With HSE, we obtain for the V_Ir[0] defect in monoclinic IrNb₂Si₂ in C2/m (30 atoms/cell) an electronic density of states near the Fermi level (within about 0.4 eV) of 0.347 states/eV per atom.
Calculations on Pd substituting for Ir in NbIr3 in Pm-3m (1 in 24) with v2-sregTM yield an electronic density of states near the Fermi level (within about 0.4 eV) of 0.413 states/eV per atom.
Calculations on cubic Cl₈FeLi₆ in Fm3̄m with r²SCAN (remark: doubtful: the average over energy may be far from the value at the Fermi level itself, and can even change the other way) yield an electronic density of states near the Fermi level (within about 0.4 eV) of 0.280 states/eV per atom.
Calculations on the Cd_Ag defect in tetragonal AgPd₅Si in P4/mmm (on 1 of 4 sublattice sites) with rev-vdW-DF2 yield an electronic density of states near the Fermi level (within about 0.4 eV) of 0.537 states/eV per atom.
With vdW-DF3-opt1, we obtain for Mg2In4AlZnSn4 in I222 an electronic density of states near the Fermi level (within about 0.4 eV) of 0.382 states/eV per atom.
With v2-sregTM, we obtain for hexagonal AgPt₃ in P6̄m2 an electronic density of states near the Fermi level (within about 0.4 eV) of 1.086 states/eV per atom.
With MS-B86bl, we obtain for monoclinic Al₂MoNbW₁₂ in C2/m an electronic density of states near the Fermi level (within about 0.4 eV) of 0.593 states/eV per atom.
Calculations on hexagonal As₄Rh₆Sr in P6̄m2 with HSE yield an electronic density of states near the Fermi level (within about 0.4 eV) of 0.361 states/eV per atom.
Calculations on triclinic C₆Hf₃NbTa₂ in P1̄ with HSE yield an electronic density of states near the Fermi level (within about 0.4 eV) of 0.226 states/eV per atom.
Calculations on S substituting for B in AlB2-type MgB2 in P6/mmm (1 in 48) with LDA yield an electronic density of states near the Fermi level (within about 0.4 eV) of 0.211 states/eV per atom.
Calculations on trigonal ordered MoVS₁.₅Se₂.₅ in P3m1 with LDA yield an electronic density of states near the Fermi level (within about 0.4 eV) of 0.401 states/eV per atom, an electron spin polarization in an energy window around E_F of -6.88 % and a maximum site-projected spin moment of 0.690 μ_B.
With vdW-DF-C09, we obtain for orthorhombic Ir₃O₈W in Immm an electronic density of states near the Fermi level (within about 0.4 eV) of 0.442 states/eV per atom.
With HSE, we obtain for the Mn_Al defect in AlCTa₂ MAX phase in P6₃/mmc (Mn doping level: 12.5%) an electronic density of states near the Fermi level (within about 0.4 eV) of 0.269 states/eV per atom, an electron spin polarization in an energy window around E_F of -0.97 %, a total spin moment m_s of the cell of 4.379 μ_B and a maximum site-projected spin moment of 4.332 μ_B.
With r²SCAN, we obtain for the Hg_Al defect (next to 10 Al) in triclinic Al₁₁LaMn in P1̄ (on 1 of 22 sublattice sites) an electronic density of states near the Fermi level (within about 0.4 eV) of 0.436 states/eV per atom.
With TM, we obtain for the Os_Fe defect in tetragonal FeHf₄Pt in P4/mcc (on 1 of 4 sublattice sites) an electronic density of states near the Fermi level (within about 0.4 eV) of 1.035 states/eV per atom.
With r²SCAN, we obtain for monoclinic Co₂La₃Sn₇ in P2/m an electronic density of states near the Fermi level (within about 0.4 eV) of 0.607 states/eV per atom.
With r2SCAN+rVV10, we obtain for the V_Pt[0] defect in tetragonal AgPt₂Sc in I4/mmm (32 atoms/cell) an electronic density of states near the Fermi level (within about 0.4 eV) of 0.348 states/eV per atom.
Calculations on the Ir_In defect (6-fold site) in rhombohedral In₃Se₄ in R3̄m (on 1 of 12 sublattice sites) with r²SCAN yield an electronic density of states near the Fermi level (within about 0.4 eV) of 0.217 states/eV per atom.
Calculations on Cr3Si in Pm-3n with r²SCAN yield an electronic density of states near the Fermi level (within about 0.4 eV) of 0.645 states/eV per atom.
With LDA, we obtain for the I_Te defect (site 1 of 2) in trigonal ordered PtS₀.₂₅Se₁.₂₅Te₀.₅ in P3m1 (on 1 of 6 sublattice sites) an electronic density of states near the Fermi level (within about 0.4 eV) of 0.338 states/eV per atom.
With GGA-PBEsol, we obtain for the V_Ir[0] defect (site 1 of 3) in monoclinic Ge₄Ir₃Pt in Pm (32 atoms/cell) an electronic density of states near the Fermi level (within about 0.4 eV) of 0.328 states/eV per atom.
Calculations on a neutral Al interstitial in Ag7Al in Fm-3m (32-atom cell) with GGA-PBEsol yield an electronic density of states near the Fermi level (within about 0.4 eV) of 0.286 states/eV per atom.
With r²SCAN, we obtain for the Au_Cu defect (5-fold site) in tetragonal As₄Cu₃MnSr₂ in P4̄m2 (Au doping level: 16.7%) (remark: not the ground state) an electronic density of states near the Fermi level (within about 0.4 eV) of 0.210 states/eV per atom, an electron spin polarization in an energy window around E_F of -0.11 %, a total spin moment m_s of the cell of 9.809 μ_B and a maximum site-projected spin moment of 4.252 μ_B.
Calculations on the Te_S defect (4-fold site) in rhombohedral S₈Zr₅ in R3̄m (on 1 of 32 sublattice sites) with r2SCAN+SOC (remark: doubtful: the cells may differ in a second way, such as a distortion that only some of them made, so their differences needn't come from the stated change) yield an electronic density of states near the Fermi level (within about 0.4 eV) of 0.387 states/eV per atom.
Calculations on hexagonal AsAuC₂Mn₄ in P6̄m2 with N12 yield an electronic density of states near the Fermi level (within about 0.4 eV) of 0.606 states/eV per atom, an electron spin polarization in an energy window around E_F of -27.57 % and a maximum site-projected spin moment of 2.410 μ_B.
With HISS, we obtain for the Vac_Ta[0] defect (site 3 of 3) in monoclinic C₃NbTa₃V₂ in Cm (27 atoms/cell) an electronic density of states near the Fermi level (within about 0.4 eV) of 0.305 states/eV per atom.
With r2SCAN+SOC, we obtain for a neutral N interstitial in PdIn2 in I4/mcm (24-atom cell) an electronic density of states near the Fermi level (within about 0.4 eV) of 0.378 states/eV per atom.
With GGA-PBEsol, we obtain for orthorhombic ordered Hf₀.₅Ti₀.₅NbO₄ in Cmm2 an electronic density of states near the Fermi level (within about 0.4 eV) of 0.537 states/eV per atom, an electron spin polarization in an energy window around E_F of 28.27 % and a maximum site-projected spin moment of 0.384 μ_B.
Calculations on tetragonal PbPd₂Sc₂ in P4/mbm with GGA-PBEsol yield an electronic density of states near the Fermi level (within about 0.4 eV) of 0.511 states/eV per atom, a G_Hill of 37.82 GPa, a Hill-averaged Young's modulus of 101.4 GPa, an elastic stiffness c11 of 162.1 GPa, an elastic stiffness c12 of 85.80 GPa and an elastic stiffness c13 of 79.14 GPa.
With vdW-DF-C09, we obtain for hexagonal AgAu₃In₃Pd₂ in P6̄2m an electronic density of states near the Fermi level (within about 0.4 eV) of 0.356 states/eV per atom.
Calculations on Hf5Zr2N2 in C2/m with HSE yield an electronic density of states near the Fermi level (within about 0.4 eV) of 0.637 states/eV per atom.
Calculations on the Sn_Si defect (4-fold site) in tetragonal Pt₂ScSi₂ in P4/nmm (on 1 of 16 sublattice sites) with GGA-PBEsol yield an electronic density of states near the Fermi level (within about 0.4 eV) of 0.436 states/eV per atom.